Computed values

## CsNaSn in P-3m1, (0001) surface
r2SCAN+rVV10 results
work function: 1.98 eV

## LaTaO4 in Pbcm
G0W0 with the Bethe-Salpeter equation (from r2SCAN) results
calculated optical gap by G0W0 and the Bethe-Salpeter equation: 4.13 eV
calculated binding energy of the exciton that the optical gap counts: 0.48 eV